Simulation summary

Cu5MnF8 (space group R-3m); PBE+U; magnetization M 0.43 Bohr magnetons per atom